DFT results

[hybrid DFT (HSE06)] ordered Hg0.6Zn0.4S (No. 119), +0.5% strain applied along the [001] axis: computed smallest direct gap = 1.265 eV, energy relative to the unstrained cell = 0.073 meV/atom, uniaxial stress, positive in tension = 0.197 GPa
[PBEsol+DMFT] Fe3Ni5 (No. 123): largest lasting moment of a d shell in the paramagnet = 2.247 μB, largest instantaneous moment of a d shell = 2.597 μB
[hybrid DFT (HSE06)] Ba3BiNa3Sb2 (No. 189), [11-20]–[0001] shear strain: +1.2%: computed smallest direct gap = 1.256 eV, hole mass (harmonic mean over directions) = 0.268 m_e, energy relative to the unstrained cell = 0.382 meV/atom, shear stress = 0.279 GPa
[DFT-PBEsol] PtNi3S6 (R3): computed band gap = 0.0 eV
[r²SCAN+rVV10] zinc metasilicate (ZnSiO3) (No. 51): energy of formation = -2.4 eV/atom; vs expt.: ZnSiO3 (phase not stated): formation enthalpy = -306.95 kcal/mol, or -2.6621 eV/atom (298 K)
[PET-OMat-S (machine-learned potential)] Hg3NiTi8 (No. 123): energy of formation = -0.1 eV/atom
[DFT (LDA)] Ta2W (No. 2): computed band gap = 0.0 eV
[MACE-MPA-0 (machine-learned potential)] FeMoV2 (No. 225): volume = 13 Å³/atom